DFT results

At the HSE06 level, Ti₂CoNi₂Si₄ (11-20) (No. 156) (5.8 Å thick layer) shows an average DOS within approximately ±0.2 eV of the Fermi level of 0.263 states/eV per atom.
According to N12, a film, in (11-20) orientation, of RhPd (~10 Å thick) has a work function of 4.5 eV.
At the sX-LDA level, the (100) surface of CaAl2Te4 (I422) (16.0 Å film) shows a computed minimum direct band gap of 1.961 eV.
At the r2SCAN+rVV10 level, an Y_Zr center (next to 12 Cr, 3 Ta and 1 Zr) in Zr₃TaCr₈ (No. 8) (1/9 substitution) shows an average DOS within approximately ±0.4 eV of the Fermi level of 0.673 states/eV per atom.